Task: estimate the r2SCAN-D4//ωB97X-D3(BJ) result for gas-phase formation of the bare La⁺ ion via e⁻ + La(SH) → La⁺ + SH + 2e⁻ (remark: not checked against measurements; an atom's spin-orbit lowering may be too small).
Answer: Eth (thermochemical, 0 K) 9.31 eV

Q: What does ωB97M-V//ωB97X-D3(BJ) give for the gas-phase addition Mo((CH3)3CN)2(N(CH3)2)2 + NH3 → Mo((CH3)3CNH)((CH3)3CN)(N(CH3)2)2(NH2) (remark: not checked against measurements)?
A: The ΔH‡(298 K) relative to separated reactants on the singlet surface is 99.7 kJ mol⁻¹.

Q: What does B2GP-PLYP-D3(BJ)//ωB97X-D3(BJ) give for the gas-phase EI fragmentation SnF₂Br₂ + e⁻ → [SnFBr₂]⁺ + F + 2e⁻ (remark: not checked against measurements)?
A: The Eth (thermochemical, 0 K) is 13.17 eV.

Task: estimate the r2SCAN+rVV10 result for the defect-pyrochlore polymorph of SrGeO₃ (stress-free, space group Fd-3m) (remark: not checked against measurements; the defect-pyrochlore cell's phonons weren't tested).
Answer: shortest unit-cell edge 10.007 Å, second-longest lattice constant 10.007 Å, largest of the lattice constants a, b and c 10.007 Å, Vf.u. 62.62 Å³ and maximum displacement from an ideal lattice site 0.09 Å

Task: estimate the r2SCAN+rVV10 result for a surface O atom (bonded to 4 Zn; 2.6 Å below the surface's top heavy atom; one of 8 alike) of hydroxylated wurtzite ZnO(10-10), with 3.0 terminal OH, 3.0 bridging OH and 3.0 H2O per nm².
Answer: d_min(O–Zn) 1.95 Å and largest bond length d(O–Zn) 1.99 Å

Task: estimate the ωB97M-V/SMD//B3LYP-D4 result for the aqueous cleavage of the Si-O bond of Si(CH=CH2)(OH)2-OSiH3 (a cluster model of a low-k film or a silane's monolayer) by H3PO4 (microsolvated by 3 extra waters, 1 mol/L etchant, associative route) (remark: this method missed its lab check).
Answer: largest free energy barrier at 25 °C measured from the reactants or any preceding minimum 85.0 kJ mol⁻¹, log10 of the Eyring rate constant per bond (s⁻¹) at 25 °C and 1 M etchant -2.1 and log_10 of the per-bond second-order Eyring rate constant (M⁻¹ s⁻¹) at 25 °C in the dilute limit -2.1

Task: estimate the r2SCAN molecular dynamics result for the Ge primary knock-on atom (PKA) in germanium in Fd3̄m (4-fold coordinated by Ge, 144 atoms in the cell, 0 K, knock-on direction ≈3° from [110] and 37° from an outward bond vector, Ge atom 4.0 Å ahead and 0.2 Å off that line) (remark: not checked against measurements).
Answer: total formation energy of the relaxed defects left by a recoil of 32.6 eV 6.16 eV and total formation energy of the relaxed defects left by a recoil of 35.7 eV 6.01 eV

Task: estimate the r2SCAN + spin-orbit coupling result for RuSb in Pnma (after r2SCAN structural relaxation, unit cell with b < a < c).
Answer: ballistic-limit conductance per cross-sectional area, current crossing the (001) plane 0.523 ×10¹⁵ S/m², ballistic-limit conductance per cross-sectional area, current crossing the (100) plane 0.520 ×10¹⁵ S/m², ballistic-limit conductance per cross-sectional area, current crossing the (010) plane 0.678 ×10¹⁵ S/m², ballistic-limit conductance per cross-sectional area, current crossing the (110) plane 0.664 ×10¹⁵ S/m², ballistic-limit conductance per cross-sectional area, current crossing the (101) plane 0.499 ×10¹⁵ S/m² and ballistic-limit conductance per cross-sectional area, current crossing the (011) plane 0.680 ×10¹⁵ S/m²